| crystal | system | method | remark | desorption energy of the volatile etch product [eV] |
|---|---|---|---|---|
| α-AlF3(01-12) with one added AlF3 unit | reaction Al(acnac)* + 2 F* → AlF2(acnac)(g) (acnac = 4-iminopent-2-en-2-olate) at the added Al atom (originally bonded to 5 F), 1.92 nm² cell | rev-vdW-DF2//r2SCAN+rVV10 | not checked against measurements; a state may be metastable | 2.38 |